Within PBEsol on HSE06 geometries, La on Hf's site next to Ta on Hf's site in HfZrO4 (Pc) (polar orthorhombic phase, Hf and Zr in alternate (001) planes, charge +1, spin 1/2, about C1 symmetry, nucleus: Ta with 7 O at 1.87 to 2.27 Å, part of the defect, 3.75 Å from the atom with the most spin) (remark: transition-metal guests' couplings missed their lab check; a lower, rearranged state exists; the PAW potential made test molecules' isotropic parts too large; the isotropic part lacks core polarization) is found to have an isotropic hyperfine coupling constant of ¹⁸¹Ta of -0.50 MHz.

Within DD-PBE0 on HSE06 geometries, a defect pair of a carbon atom occupying an oxygen lattice site and a tantalum atom occupying a hafnium lattice site in monoclinic HfO₂ (P2₁/c) (charge -2, spin 1/2, on the O site with 4 Hf at a mean 2.20 Å, about C1 symmetry, nucleus: Ta with 1 C at 2.03 Å and 6 O at 2.08 to 2.28 Å, part of the defect and with the most spin) (remark: transition-metal guests' couplings missed their lab check; much of the isotropic part may be the PAW potential's error; the PAW potential made test molecules' isotropic parts too large; the orbital term is left out, and may be large; the isotropic part lacks core polarization) is found to have an isotropic hyperfine coupling constant of ¹⁸¹Ta of -494 MHz.

Ca on Zr's site next to Ta on Zr's site in monoclinic ZrO2 (P21/c) (charge -2, spin 1/2, about C1 symmetry, nucleus: Ta with 7 O at 1.97 to 2.25 Å, part of the defect and with the most spin) was studied in DD-PBE0 on HSE06 geometries (remark: transition-metal guests' couplings missed their lab check; much of the isotropic part may be the PAW potential's error; the PAW potential made test molecules' isotropic parts too large; the orbital term is left out, and may be large; the isotropic part lacks core polarization), where its isotropic hyperfine coupling constant of ¹⁸¹Ta equals -489 MHz.